Computed values

| formula | system | method | result |
|---|---|---|---|
| TS of the gas-phase protonolysis MoOF4 + (CH3)3CNH2 → MoO((CH3)3CNH)F3 + HF | singlet path | ωB97X-D3(BJ) | r_H–F (forming bond) 1.06 Å; Mayer bond order (MBO) of the H–F bond being formed 0.66 |
| product complex for the gas-phase protonolysis reaction Pt(CH3O)2F4 + CH3OH → Pt(CH3O)3F3 + HF | triplet | ωB97X-D3(BJ) | H-F bond distance (bond that forms during the reaction) 0.95 Å; Mayer bond order for the hydrogen–fluorine bond established in the course of the reaction 0.89 |